SiBrI adsorbed on the Si-terminated HfSi(210) surface (b < c < a) | rev-vdW-DF2 | adsorbate net charge from Bader charge analysis -0.68 e | work function shift on adsorption at 1 adsorbate per 1.07 nm² 0.10 eV | highest unscaled harmonic adsorbate frequency ω_max 303 cm^-1
ordered Si0.5Ge0.5 [F-43m], Ge primary knock-on atom (PKA), bonded to 4 Si, 144-atom cell at 0 K, kicked along [0.32 -0.48 1], 26° from pointing at a bonded neighbour, on a line that passes 1.1 Å from the Si atom 2.2 Å ahead, one trajectory after a recoil of 17.2 eV | HSE06 on r2SCAN geometries (remark: not checked against measurements) | maximum potential energy along the trajectory relative to the perfect crystal 15.46 eV
InGaZnO4 (amorphous, low density, 5.24 g/cm³), 24 In atoms, defect-free, quenched sample 5 | LAK on r2SCAN geometries (remark: such values missed their lab check, which had only other elements; a learned potential made the glass) | mean abs(C_Q) of In-115 over all sites 216 MHz | mean absolute ¹¹⁵In C_Q of the 17 InO5 sites 206 MHz | mean absolute ¹¹⁵In C_Q of the 6 InO6 sites 231 MHz
O vacancy with 2 Al in place of Zr and Hf beside it near the interface of orthorhombic Hf0.5Zr0.5O2(100) on amorphous SiO2, 0.7 Å into the orthorhombic Hf0.5Zr0.5O2 from interface 1 | hybrid DFT (HSE06) (remark: one site in one model; includes a wider rearrangement of the stack; this method missed its lab check) | CTL (0/-2) relative to the o-Hf0.5Zr0.5O2 VBM 5.36 eV
free-standing HfO2 slab (parent phase: polar orthorhombic Pca21, orientation: (111), cation layers: 5), polar axis c, with 1 × (O replaced by 2 F) on each face per 45 Å² cell | one-shot HSE06 on r2SCAN+rVV10 orbitals and geometries (remark: not checked against measurements; the k-mesh can miss a band edge) | ionization energy at the positive polar face 6.61 eV | ionization potential (IP) of the negative polar face 8.95 eV | electron affinity (positive polarization face) 2.27 eV | electron affinity of the negative polar surface 4.61 eV | computed E_gap (counting any surface states) 4.3 eV
rutile TiO2 with 2 Ti replaced by In and 2 by Sb in a supercell of 8 formula units, lowest arrangement found, stress-free, space group C2/m, the ideal rutile cell's axes a ≤ b | PBEsol on r2SCAN+rVV10 geometries (remark: not checked against measurements) | average Born effective charge of Ti along the a axis 5.03 e | mean titanium dynamical effective charge along the b axis 5.03 e | average dynamical effective charge of titanium in the c direction 7.40 e | average Born effective charge of In along the a axis 3.88 e | mean indium dynamical effective charge along the b axis 3.88 e | average dynamical effective charge of indium in the c direction 3.58 e
isolated neutral Zr–Sn atom pair, lowest electronic state found | scalar-relativistic r2SCAN | splitting between the two lowest-energy electron configurations found (R = 2.4 Å) 0.01 eV
amorphous Ta2O5 with 4.7 OH per nm², reaction [C6H5N]H* + Hf(NMe2)4 → [C6H5N]Hf(NMe2)3* + HNMe2 (Hf(NMe2)4 = tetrakis(dimethylamido)hafnium) at a full inhibitor layer of aniline (bound by aniline + OH* → C6H6N* + H2O; 3.9 per nm²), 1.27 nm² cell, gas at 10 Pa | transition-state theory on optB88-vdW//r2SCAN+rVV10 (remark: not checked against measurements; from a constrained structure, not a true saddle; one patch of a glass that a learned potential made; the slab has a lower form; with estimated vibrations) | log10 of the net rate per site in s⁻¹ at 150 °C, ignoring competing reactions -15.3 | log10 of the net rate per site in s⁻¹ at 250 °C, ignoring competing reactions -13.7 | log10 of the net rate per site in s⁻¹ at 350 °C, ignoring competing reactions -12.6
outward diffusion of O at the Al-terminated θ-CuAl2(001) surface, the most weakly bound atom of an adsorbed layer of 9.6 O atoms/nm² (7 per cell), with the others left on the surface, from its most stable site up to 2.15 Å deep to that on the surface | RPBE on rescaled rev-vdW-DF2 geometries (remark: not checked against measurements; the layer reconstructs the surface, and other reconstructions may be lower; a host atom moved far off its site; a whole plane shifted sideways, so it may depend on the slab's size) | overall activation barrier Ea (not ZPE-corrected) 0.74 eV
NW [Pm-3m], Ru at the N position | DFT (r2SCAN) (remark: not checked against measurements) | solution energy of Ru relative to bulk Ru and N2 2.75 eV
isolated neutral H–Rb atom pair, lowest electronic state found, relative to the separate atoms | scalar-relativistic MP2 (remark: not checked against measurements) | energy relative to the separated atoms at R = 0.25 Å 484.6 eV | energy relative to the separated atoms at R = 0.3 Å 328.8 eV | energy relative to the separated atoms at R = 0.35 Å 236.1 eV | energy relative to the separated atoms at R = 0.4 Å 175.9 eV | energy relative to the separated atoms at R = 0.45 Å 134.0 eV | energy relative to the separated atoms at R = 0.5 Å 103.3 eV
reaction Co(CH3C(CH2)CH3)Cl* → CoCl* + CH3C(CH2)CH3* on Al/Co-terminated CoAl(110) | harmonic transition-state theory on optB88-vdW//rev-vdW-DF2 (remark: the same calculation in rev-vdW-DF2 missed its lab check on barriers; the program warned about an electronic state; the saddle has no imaginary mode on a rigid slab) | log10 kb (s⁻¹ per site, unit coverages) at 300 °C 3.9
amorphous SiO2 with 4.1 OH per nm², band of the O-H stretch of OH bonded to Si (2 modes per cell) at the reacting site before the step O-H* + SiMe3Cl → O-SiMe2Cl* + CH4, 1.5 nm² cell | r2SCAN+rVV10 (remark: one small patch, and a learned potential made the glass) | d_avg of the bonds involved in the stretching mode 0.959 angstrom | axial component of the bond's Cartesian interatomic force constant 50.8 eV/Å²
Mo(110) with one threefold-site O atom per two top-layer Mo atoms (2×1 periodicity), surface Mo atom (bonded to O and 10 Mo, and to N of the adsorbate; 1.1 Å below the adsorbate-free surface's top heavy atom; one of 2 alike) beside intact adsorbed Zr(NMe2)4, coverage 0.89 per nm² | r2SCAN+rVV10 (remark: partly dissociated, with a bond stretched by over 18%) | d(Mo–O) 2.08 angstrom | shortest Mo–Mo bond length 2.51 angstrom | upper end of the Mo–Mo bond-length range 3.25 angstrom | d(Mo–N_ads) 2.34 angstrom
Gd-doped wurtzite GaN with Gd on 8.33% of cation sites, (0001) film at +3% biaxial strain, one quasi-random Ga44Gd4N48 cell | DFT (LDA) (remark: the same calculation in r2SCAN+rVV10 missed its lab check) | ε∞,⊥ 6.25 | εzz^∞ (z ∥ c) 6.22
ZrO2 (polar orthorhombic Pca2₁) doped with La on 6.25% of the cation sublattice and charge-balanced by vacancies on 1.56% of O sites, stress-free, one quasi-random Zr30La2O63 cell, single domain, axis 1 the long one and 3 along the polarization as counted from fluorite | DFT (PBEsol) (remark: not checked against measurements) | stiffness matrix element C11 331 GPa | stiffness matrix element C22 344 GPa | stiffness matrix element C33 342 GPa | stiffness matrix element C23 120 GPa | stiffness matrix element C13 108 GPa | stiffness matrix element C12 133 GPa
Ti-doped Pbcn Hf0.5Zr0.5O2 (6.25 cat.% Ti), stress-free, one quasi-random Hf15Zr15Ti2O64 cell | HSE06 on r2SCAN+rVV10 geometries (remark: not checked against measurements) | computed E_gap (counting any defect levels) 5.3 eV
Mo substituting for Zr in amorphous ZrB2, mean over sites | RPBE on r2SCAN geometries (remark: not checked against measurements; a learned potential made the glass; the electronic state varies in some hops; sites were chosen for an easy hop of the host's atom) | jump barrier into an adjacent zirconium vacancy 2.17 eV | vacancy-hop activation energy relative to Zr self-diffusion (migration barrier difference minus binding energy) 0.84 eV
pristine W(100), one impact of a neutral 8 eV He atom, incident along the normal, on a line that passes 0.35 Å from W 1.5 Å below the top and 1.87 Å from W 3.1 Å below the top, slab at 0 K, depths below the host's highest atom, negative above it | r2SCAN molecular dynamics (remark: one trajectory, not a mean) | projectile depth at 22.7 fs 0.21 angstrom | projectile depth at 28.2 fs -0.28 angstrom | projectile depth at 32.8 fs -0.89 angstrom | projectile depth at 36.6 fs -1.49 angstrom | projectile depth at 43.8 fs -2.70 angstrom | projectile depth at 47.3 fs -3.31 angstrom
gas-phase reaction CH3Cl → CH3 + Cl | a collision-limit estimate on r2SCAN-D4//PBE0-D3(BJ) with Lindemann falloff (remark: not checked against measurements) | decadic logarithm of the maximum rate coefficient in s⁻¹ at 300 °C in 100 Pa of N2 -17.6
hexagonal GaN, Pd at the Ga position | r2SCAN with HSE06 band edges (remark: a charge may not be stable) | lowest charge state that is stable -2 e
the reactant complex of the gas-phase abstraction Rh(Me-amd)(CO)2 + H → Rh(CH3NC(CH2)NCH3)(CO)2 + H2, doublet; Me-amd: N,N'-dimethylacetamidinate | PBE0-D3(BJ)//ωB97X-D3(BJ) (remark: not checked against measurements) | enthalpy relative to the separated reactants at 298 K -107.3 kJ/mol
bare TiN(100), bis(ethylcyclopentadienyl)ruthenium adsorbed on a full inhibitor layer of butanal (bound by butanal → C4H7O* + ½ H2; 5.6 per nm²), less one molecule per cell,, 1.78 nm² cell | optB88-vdW//r2SCAN+rVV10 (remark: not checked against measurements) | molecular E_ads, negative for exothermic adsorption -0.84 eV
clean Si(001)-2×1, with one Ga atom in the nearest like top site that isn't bonded to the site, reaction PH3(g) → PH2* + H* (dissociative adsorption) at the two atoms of one dimer (bare Si and bare Si), 2.36 nm² cell | transition-state theory on RPBE//r2SCAN+rVV10 (remark: r2SCAN+rVV10 missed its lab check on barriers; the adsorbed state is at another site) | log10 of the rate constant in s⁻¹ from the adsorbed state at 400 °C 7.5 | log10 of the rate constant in s⁻¹ from the adsorbed state at 600 °C 8.6 | log10 of the rate constant in s⁻¹ from the adsorbed state at 800 °C 9.3 | log10 of the rate constant in s⁻¹ from the adsorbed state at 1000 °C 9.8